When SrPtIrO₆ in P312, #149 is calculated with r2SCAN with spin–orbit coupling, the orbital moments (spins along c, Ir) is 0.020 μB, the orbital moments (spins along c, O) is 0.021 μB, the orbital moments (spins along [1 −1 0], Ir) is 0.056 μB and the orbital moments (spins along [1 −1 0], O) is 0.020 μB.
When GdAl₃(BO₃)₄ in R32, #155 is calculated with r2SCAN with spin–orbit coupling, the orbital moments (spins along c, Gd) is 0.014 μB and the orbital moments (spins along a, Gd) is 0.015 μB.
When Sc₆MnAl₂ in P-62m, #189 is calculated with r2SCAN with spin–orbit coupling, the orbital moments (spins along c, Mn) is 0.012 μB and the orbital moments (spins along a, Mn) is 0.014 μB.
When Sc₃Hf₃MnSb₂ in P-62m, #189 is calculated with r2SCAN with spin–orbit coupling, the orbital moments (spins along c, Sc) is 0.005 μB, the orbital moments (spins along c, Mn) is -0.036 μB, the orbital moments (spins along a, Sc) is 0.014 μB and the orbital moments (spins along a, Mn) is -0.034 μB.
We ran r2SCAN with spin–orbit coupling on V₁₂MnGa₃ in Pmmm, #47 and found that its orbital moments (spins along a, Mn) is 0.005 μB and its orbital moments (spins along c, Mn) is 0.005 μB.
We ran r2SCAN with spin–orbit coupling on CrMn6P4 in P-6m2 and found that its orbital moments (spins along c, Cr) is 0.001 μB and its orbital moments (spins along a, Cr) is -0.014 μB.
When ZrFe₂Si₂ in I4/mmm, #139 is calculated with r2SCAN with spin–orbit coupling, the orbital moments (spins along c, Fe) is 0.057 μB and the orbital moments (spins along a, Fe) is 0.061 μB.
When VMnRuGa in P4mm, #99 is calculated with r2SCAN with spin–orbit coupling, the orbital moments (spins along a, Ru) is 0.022 μB and the orbital moments (spins along a, Ga) is -0.001 μB.
We ran r2SCAN with spin–orbit coupling on Ti₂WFe in P4/mmm, #123 and found that its orbital moments (spins along c, Ti) is -0.035 μB and its orbital moments (spins along a, Ti) is -0.031 μB.
We ran r2SCAN with spin–orbit coupling on Na2GdYO4 in I-4m2 and found that its orbital moments (spins along [110], Gd) is 0.017 μB and its orbital moments (spins along [1 −1 0], Gd) is 0.017 μB.
We ran r2SCAN with spin–orbit coupling on 1T-CrTe₂ and found that its orbital moments (spins along c, Cr) is 0.011 μB, its orbital moments (spins along c, Te) is 0.011 μB, its orbital moments (spins along a, Cr) is 0.013 μB and its orbital moments (spins along a, Te) is 0.012 μB.
We ran r2SCAN with spin–orbit coupling on Ti₃VIn₂N₂ in P3m1, #156 and found that its orbital moments (spins along [0.50 1 −0.56], V) is -0.014 μB and its orbital moments (spins along [0.50 1 0.06], V) is -0.016 μB.
When MgFeTeO₆ in P312, #149 is calculated with r2SCAN with spin–orbit coupling, the orbital moments (spins along [1 0 0.84], Fe) is 0.001 μB and the orbital moments (spins along [−0.69 0 1], Fe) is 0.016 μB.
We ran r2SCAN with spin–orbit coupling on Hf₂VNi₉ in P4/mmm, #123 and found that its orbital moments (spins along a, V) is -0.001 μB.
We ran r2SCAN with spin–orbit coupling on TiCo₂Au in P4/mmm, #123 and found that its orbital moments (spins along c, Ti) is -0.037 μB, its orbital moments (spins along c, Co) is 0.045 μB, its orbital moments (spins along a, Ti) is -0.016 μB, its orbital moments (spins along a, Co) is 0.038 μB and its orbital moments (spins along a, Au) is -0.011 μB.
When Cr₂MnIrN in Pmm2, #25 is calculated with r2SCAN with spin–orbit coupling, the orbital moments (spins along c, Mn) is 0.013 μB and the orbital moments (spins along a, Mn) is 0.020 μB.
When CaGdCuS₃ in Cmcm, #63 is calculated with r2SCAN with spin–orbit coupling, the orbital moments (spins along a, Gd) is 0.020 μB and the orbital moments (spins along b, Gd) is 0.021 μB.
We ran r2SCAN with spin–orbit coupling on CrNi6Cu in P4/mmm and found that its orbital moments (spins along c, Cr) is 0.013 μB, its orbital moments (spins along c, Cu) is 0.000 μB, its orbital moments (spins along a, Cr) is 0.005 μB and its orbital moments (spins along a, Cu) is 0.002 μB.
We ran r2SCAN with spin–orbit coupling on CaTcCl₆ in C2/m, #12 and found that its orbital moments (spins along [1 0 0.71], Tc) is -0.019 μB and its orbital moments (spins along b, Tc) is -0.019 μB.
When Fe2CoSn3 in Cmmm is calculated with r2SCAN with spin–orbit coupling, the orbital moments (spins along b, Fe) is 0.070 μB.
When CrTeSe₄ in P2/m, #10 is calculated with r2SCAN with spin–orbit coupling, the orbital moments (spins along [101], Cr) is 0.001 μB and the orbital moments (spins along [1 0 −0.77], Cr) is -0.015 μB.
When VFe₂Pd₆ in C2/m, #12 is calculated with r2SCAN with spin–orbit coupling, the orbital moments (spins along b, V) is 0.014 μB, the orbital moments (spins along b, Fe) is 0.058 μB, the orbital moments (spins along [0.61 0 1], V) is -0.004 μB and the orbital moments (spins along [0.61 0 1], Fe) is 0.058 μB.
When LaCoNiAs₂ in P4/nmm, #129 is calculated with r2SCAN with spin–orbit coupling, the orbital moments (spins along c, La) is -0.005 μB and the orbital moments (spins along a, La) is -0.008 μB.
We ran r2SCAN with spin–orbit coupling on ZrCoH₃ in Cmcm, #63 and found that its orbital moments (spins along [0.46 0.49 1], Zr) is 0.000 μB, its orbital moments (spins along [0.46 0.49 1], Co) is 0.057 μB, its orbital moments (spins along [0.44 −0.39 1], Zr) is 0.002 μB and its orbital moments (spins along [0.44 −0.39 1], Co) is 0.051 μB.